Computed values

| formula | symmetry | method | volume [Å³/atom] |
|---|---|---|---|
| NaLiGa$_4$ | No. 71 | r²SCAN+rVV10 | 18.3 |
| RbMgAlH6 | P3m1 | r²SCANh | 17.5 |
| CsMg$_2$Au$_4$ | No. 123 | PBEsol | 23.9 |
| Zr$_8$Ge$_8$Sb$_3$AsTe$_4$ | No. 35 | r2SCAN | 21.2 |
| Sr$_7$PdSc$_{16}$Se$_{32}$ | No. 2 | HSEsol | 25.9 |
| Ca$_4$Ni$_3$O$_8$(O$_2$)$_2$ | No. 2 | r²SCAN+U+rVV10 | 11.8 |
| PrC12Br2 | Cmme, #67 | r²SCAN+rVV10 | 14.2 |
| SiTe2 | Fdd2 | r²SCAN+rVV10 | 35.4 |